crystal & case & functional & remark & result \\
\hline
a-InGaZnO (In:Ga:Zn = 1:1:4) & H atom (neighbours Zn at 1.73 Å (which has 4 O), Zn at 2.02 Å (5 O); nearest O at 2.45 and 2.50 Å) with the most spin in its sphere at interstitial H (charge 0; as H on metal; nearest metals Zn at 1.7 Å, Zn at 2.0 Å, Zn at 3.0 Å, Zn at 3.2 Å and In at 3.3 Å) & LAK on r²SCAN geometries & a learned potential made the glass; the structure isn't a minimum in HSE06; this form is never the stable one in HSE06 & isotropic hyperfine coupling a_iso(¹H) 832 MHz; ¹H hyperfine coupling tensor principal component (smallest in magnitude) 830 MHz; principal value of A(¹H) with the second-largest magnitude 832 MHz; ¹H hyperfine interaction along the principal axis of strongest coupling 833 MHz \\
amorphous InGaZnO₄ quenched at 3 K/ps & H atom (neighbours Zn at 1.64 Å (which has 3 O), In at 2.17 Å (5 O); nearest O at 2.58 and 2.75 Å) at an O vacancy holding one H (charge 0; as H on metal; the missing O was bonded to 2 In, 1 Ga and 1 Zn; nearest metals Zn at 1.9 Å, Ga at 1.9 Å, In at 2.0 Å, In at 2.4 Å and Zn at 3.2 Å) & LAK on r²SCAN geometries & not checked against measurements; a learned potential made the glass; it may ionize in a larger cell; this form is never the stable one in HSE06 & isotropic hyperfine coupling a_iso(¹H) 187 MHz; ¹H hyperfine coupling tensor principal component (smallest in magnitude) 183 MHz; principal value of A(¹H) with the second-largest magnitude 186 MHz; ¹H hyperfine interaction along the principal axis of strongest coupling 192 MHz \\
a-InGaO (In:Ga = 1:2) & H atom (neighbours Ga at 1.55 Å (which has 3 O); nearest O at 2.81 and 2.82 Å) at an O vacancy holding two H (charge +1; as two H on metals; the missing O was bonded to 1 In and 2 Ga; nearest metals Ga at 1.8 Å, In at 2.4 Å, In at 3.1 Å, Ga at 3.3 Å and Ga at 3.4 Å) & LAK on r²SCAN geometries & a learned potential made the glass; this form is never the stable one in HSE06 & isotropic hyperfine coupling a_iso(¹H) 21.9 MHz; ¹H hyperfine coupling tensor principal component (smallest in magnitude) 19.7 MHz; principal value of A(¹H) with the second-largest magnitude 20.2 MHz; ¹H hyperfine interaction along the principal axis of strongest coupling 25.7 MHz \\
a-InGaZnO (In:Ga:Zn = 1:3:6) & H that isn't a hydroxyl's at interstitial H (charge 0; with a neutral H atom or a hole on O) & r²SCAN & a learned potential made the glass; such forms are almost never the stable ones; some sites aren't minima in HSE06; most sites ionize in HSE06 & ¹H isotropic hyperfine coupling a_iso averaged over 11 sites 747 MHz; minimum isotropic ¹H HFCC across 11 sites 302 MHz; maximum ¹H Fermi contact term among 11 sites 1142 MHz; 1σ spread in A_iso(¹H) across 11 sites 249 MHz \\
a-GaZnO (Ga:Zn = 1:2) & H atom (neighbours Zn at 1.61 Å (which has 3 O), Zn at 1.68 Å (3 O); nearest O at 2.61 and 2.89 Å) at an O vacancy holding one H (charge 0; as H on metal; the missing O was bonded to 1 Ga and 3 Zn; nearest metals Ga at 2.0 Å, Zn at 2.0 Å, Zn at 2.3 Å, Zn at 2.6 Å and Ga at 3.5 Å) & r²SCAN & not checked against measurements; a learned potential made the glass; this form is never the stable one in HSE06 & isotropic hyperfine coupling a_iso(¹H) 26.3 MHz; ¹H hyperfine coupling tensor principal component (smallest in magnitude) 20.5 MHz; principal value of A(¹H) with the second-largest magnitude 21.4 MHz; ¹H hyperfine interaction along the principal axis of strongest coupling 37.0 MHz \\
a-InGaZnO (In:Ga:Zn = 2:1:1) & H atom (neighbours Ga at 1.74 Å (which has 4 O), In at 1.89 Å (4 O); nearest O at 2.45 and 2.48 Å; H at 2.11 Å) at an O vacancy holding two H (charge +1; as two H on metals; the missing O was bonded to 1 In, 1 Ga and 2 Zn; nearest metals In at 1.8 Å, Zn at 2.2 Å, Zn at 2.2 Å, Ga at 2.3 Å and Zn at 3.5 Å) & r²SCAN & a learned potential made the glass; the structure isn't a minimum in HSE06; this form is never the stable one in HSE06 & isotropic hyperfine coupling a_iso(¹H) 389 MHz; ¹H hyperfine coupling tensor principal component (smallest in magnitude) 386 MHz; principal value of A(¹H) with the second-largest magnitude 389 MHz; ¹H hyperfine interaction along the principal axis of strongest coupling 392 MHz \\
a-InGaZnO (In:Ga:Zn = 1:1:2) & H atom (neighbours Zn at 1.78 Å (which has 5 O); nearest O at 2.14 and 2.38 Å) with the most spin in its sphere at interstitial H (charge 0; as H on metal; nearest metals Zn at 1.8 Å, Ga at 2.7 Å, Zn at 2.9 Å, In at 2.9 Å and In at 3.2 Å) & r²SCAN & a learned potential made the glass; the structure isn't a minimum in HSE06; this form is never the stable one in HSE06 & isotropic hyperfine coupling a_iso(¹H) 1076 MHz; ¹H hyperfine coupling tensor principal component (smallest in magnitude) 1071 MHz; principal value of A(¹H) with the second-largest magnitude 1077 MHz; ¹H hyperfine interaction along the principal axis of strongest coupling 1080 MHz \\
amorphous In-Ga oxide (In:Ga = 1:1) & H atom (neighbours In at 2.44 Å (which has 5 O); nearest O at 2.69 and 2.73 Å; H at 0.760 Å) at an O vacancy holding two H (charge +1; as H2; the missing O was bonded to 1 In and 2 Ga; nearest metals Ga at 1.8 Å, In at 2.1 Å, Ga at 3.0 Å, Ga at 3.0 Å and Ga at 3.2 Å) & r²SCAN & not checked against measurements; a learned potential made the glass; it may ionize in a larger cell; this form is never the stable one in HSE06 & isotropic hyperfine coupling a_iso(¹H) -5.2 MHz; ¹H hyperfine coupling tensor principal component (smallest in magnitude) 8.5 MHz; principal value of A(¹H) with the second-largest magnitude -11.4 MHz; ¹H hyperfine interaction along the principal axis of strongest coupling -12.6 MHz \\
amorphous In-Ga-Zn oxide (In:Ga:Zn = 3:1:2) & H atom (neighbours Zn at 1.72 Å (which has 4 O), Zn at 1.89 Å (5 O); nearest O at 2.04 and 2.38 Å) with the most spin in its sphere at interstitial H (charge 0; as H on metal; nearest metals Zn at 1.7 Å, Zn at 1.9 Å, Zn at 2.7 Å, In at 3.0 Å and Zn at 3.1 Å) & r²SCAN & a learned potential made the glass; the structure isn't a minimum in HSE06; this form is never the stable one in HSE06 & isotropic hyperfine coupling a_iso(¹H) 833 MHz; ¹H hyperfine coupling tensor principal component (smallest in magnitude) 830 MHz; principal value of A(¹H) with the second-largest magnitude 831 MHz; ¹H hyperfine interaction along the principal axis of strongest coupling 837 MHz \\
amorphous-phase Ga₂O₃ & H atom (neighbours Ga at 1.53 Å (which has 3 O); nearest O at 2.71 and 2.72 Å) at an O vacancy holding one H (charge 0; as H on metal; the missing O was bonded to 3 Ga; nearest metals Ga at 1.8 Å, Ga at 2.0 Å, Ga at 2.1 Å, Ga at 3.2 Å and Ga at 3.4 Å) & r²SCAN & not checked against measurements; a learned potential made the glass; this form is never the stable one in HSE06 & isotropic hyperfine coupling a_iso(¹H) 70.4 MHz; ¹H hyperfine coupling tensor principal component (smallest in magnitude) 64.9 MHz; principal value of A(¹H) with the second-largest magnitude 66.0 MHz; ¹H hyperfine interaction along the principal axis of strongest coupling 80.2 MHz \\
a-InGaZnO (In:Ga:Zn = 1:3:2) & H atom (neighbours Zn at 1.75 Å (which has 4 O); nearest O at 2.31 and 2.40 Å) with the most spin in its sphere at interstitial H (charge 0; as H on metal; nearest metals Zn at 1.7 Å, Ga at 2.8 Å, Ga at 2.8 Å, Zn at 3.0 Å and Zn at 3.1 Å) & r²SCAN & a learned potential made the glass; the structure isn't a minimum in HSE06; this form is never the stable one in HSE06 & isotropic hyperfine coupling a_iso(¹H) 1037 MHz; ¹H hyperfine coupling tensor principal component (smallest in magnitude) 1035 MHz; principal value of A(¹H) with the second-largest magnitude 1036 MHz; ¹H hyperfine interaction along the principal axis of strongest coupling 1040 MHz \\
a-InGaZnO (In:Ga:Zn = 1:4:1) & H atom (neighbours Ga at 1.62 Å (which has 3 O), Ga at 1.81 Å (4 O); nearest O at 2.55 and 2.64 Å; H at 2.25 Å) at an O vacancy holding two H (charge +1; as two H on metals; the missing O was bonded to 3 Ga and 1 Zn; nearest metals Ga at 1.8 Å, Ga at 2.0 Å, Ga at 2.4 Å, Zn at 2.5 Å and Ga at 3.5 Å) & LAK on r²SCAN geometries & a learned potential made the glass; the structure isn't a minimum in HSE06; this form is never the stable one in HSE06 & isotropic hyperfine coupling a_iso(¹H) 26.2 MHz; ¹H hyperfine coupling tensor principal component (smallest in magnitude) 21.8 MHz; principal value of A(¹H) with the second-largest magnitude 22.7 MHz; ¹H hyperfine interaction along the principal axis of strongest coupling 34.0 MHz \\